First-principles data

Within DFT-r2SCAN, PbZn₂₆O₂₇(110) (space group F4̄3m, No. 216) is found to have a surface energy σ of 0.96 J m⁻².